1. rhombohedral bismuth nickel manganese oxide (Bi2NiMnO6) (R3): classical Monte Carlo in a field (on HSE06's couplings and r²SCAN+U's moments) maximum volumetric magnetic entropy change for a field change of 5 T 29 mJ/(cm³ K), ΔS_max magnitude (0–5 T) 3.3 J/(kg K)
2. cubic GdCuCr4S8 (F-43m): classical Monte Carlo in a field (on HSE06's couplings and r²SCAN's moments) maximum volumetric magnetic entropy change for a field change of 5 T 36 mJ/(cm³ K), ΔS_max magnitude (0–5 T) 8.6 J/(kg K)
3. calcite-type vanadium borate: classical Monte Carlo in a field (on HSE06's couplings and r²SCAN+U's moments) maximum volumetric magnetic entropy change for a field change of 5 T 94 mJ/(cm³ K), ΔS_max magnitude (0–5 T) 23.2 J/(kg K)
4. SrBiMnFeO6 (R3): classical Monte Carlo in a field (on HSE06's couplings and r²SCAN+U's moments) maximum volumetric magnetic entropy change for a field change of 5 T 33 mJ/(cm³ K), ΔS_max magnitude (0–5 T) 4.7 J/(kg K)